First-principles data

At the MACE-MPA-0 (machine-learned potential) level, cubic VMnAl2 [F-43m] (remark: without LO-TO splitting) shows a top zone-centre optical mode of 395 cm-1. According to PBEsol, Sn3Pb5 [P-43m] (remark: without LO-TO splitting) has a top zone-centre optical mode of 140 cm-1. At the r2SCAN level, YHOSe [P21/m] (-3% biaxial strain in the (001) plane) (remark: without LO-TO splitting) shows a top zone-centre optical mode of 3652 cm-1. At the HISS level, hexagonal SrAuAs [P63/mmc] (remark: without LO-TO splitting) shows a top zone-centre optical mode of 152 cm-1. At the GFN1-xTB (tight binding) level, Sn3Ge3Si2 [Pmm2] (remark: without LO-TO splitting) shows a top zone-centre optical mode of 363 cm-1. According to PET-OMat-S (machine-learned potential), monoclinic NiCu2Sn4 [C2/m] (+2% uniaxial deformation along [001], cell otherwise fixed) (remark: without LO-TO splitting) has a top zone-centre optical mode of 207 cm-1. According to r2SCAN, TiNb5W2Al4 [I4mm] (+2.4% shear strain between [110] and [001]) (remark: without LO-TO splitting) has a top zone-centre optical mode of 337 cm-1. According to SevenNet-0 (machine-learned potential), orthorhombic TaVCo6 [Cmmm] (remark: without LO-TO splitting) has a top zone-centre optical mode of 251 cm-1. According to r2SCAN, monoclinic ordered Ba0.5Ca0.5N2 [C2] (biaxial ε_∥ = -1%, (001) plane) (remark: without LO-TO splitting) has a top zone-centre optical mode of 1611 cm-1. At the PBEsol level, hexagonal MoAl5 [P-62m] (remark: without LO-TO splitting) shows a top zone-centre optical mode of 356 cm-1. According to r2SCAN, hexagonal BaMgSe2 [P63/mmc] (remark: without LO-TO splitting) has a top zone-centre optical mode of 278 cm-1. At the r²SCAN+rVV10 level, trigonal Pb2GeSSe5 [P3m1] (remark: without LO-TO splitting) shows a top zone-centre optical mode of 230 cm-1. According to LDA, tetragonal Ag3Co [I4/mmm] (remark: not the ground state; doubtful: differences from other cells or methods may come from unequal k-meshes, smearings or other settings; without LO-TO splitting) has a top zone-centre optical mode of 235 cm-1. According to N12, cubic GaNbO4 (gallium orthoniobate) [F-43m] (+1.5% uniaxial deformation along [110], cell otherwise fixed) (remark: without LO-TO splitting) has a top zone-centre optical mode of 999 cm-1. According to r2SCAN, tetragonal K2HgSiSe4 [I-42m] (+2.4% strain applied along the [001] axis) (remark: without LO-TO splitting) has a top zone-centre optical mode of 395 cm-1. At the HSE06 level, orthorhombic CaAg3Ga2 [Cmmm] (biaxial ε_∥ = +1%, (001) plane) (remark: without LO-TO splitting) shows a top zone-centre optical mode of 205 cm-1.